* ZnTe (space group F-43m, No. 216), Co_i: hybrid DFT (HSE06) distance between Co and its nearest neighbor Zn in the +1 charge state 2.70 Å, distance between Co and its nearest neighbor Zn in the 0 charge state 2.51 Å, distance between Co and its nearest neighbor Zn in the -1 charge state 2.41 Å